Ca2Sn3O8 (C2/m) / Boltzmann equation in r²SCAN / off-diagonal share of the lattice thermal conductivity at 300 K from r2SCAN Boltzmann transport 2.56 % / lattice thermal conductivity anisotropy ratio κ<sub>max</sub>/κ<sub>min</sub> at 300 K (BTE, r2SCAN) 1.75 / 300 K lattice thermal conductivity (LTC) in the lowest-κ direction from r2SCAN Boltzmann transport calculations 7.33 W/m·K / average phonon broadening relative to mode frequency at 300 K from the BTE with the r2SCAN functional 1.28 % / mean phonon thermal conductivity at 300 K calculated with the r2SCAN functional 10.5 W/m·K